Calculated properties

CsVOBr2Cl2 (C2) by r2SCAN (remark: doubtful: the cell and its end members may not have kept one structure) -> energy of mixing ΔE_mix (reference states: CsVOCl4 and CsVOBr4, both in space group C2) -0.131 meV per atom